Computed values

Q: What does GGA-PBEsol give for the (001) surface of Nb5Te4 [I4/m] (5.5 Å film)?
A: The surface energy γ is 1.23 J m-2.

Q: What does SevenNet-l3i5 (machine-learned potential) give for a (001)-oriented surface of FeCoNi intermetallic [P2/m] (18.4 Å thick)?
A: The surface energy γ is 1.20 J m-2.

Q: What does GGA-PBE give for ZrTiSi2 [Pmn21]?
A: The V/N is 16.4 Å³ per atom.

Task: estimate the GGA-PBE result for a (110)-oriented surface of titanium disulfide [I-42d] (9.5 Å thick).
Answer: VBM depth below vacuum 6.46 eV